K2TaNbO6 [Pmm2] by DFT (PBE) (remark: without LO-TO splitting) -> highest phonon wavenumber at q = 0 (without LO–TO splitting) 790 cm⁻¹
NaCuSe [P4/nmm], +2% uniaxial strain along [110] by DFT (LDA) (remark: without LO-TO splitting) -> highest phonon wavenumber at q = 0 (without LO–TO splitting) 207 cm⁻¹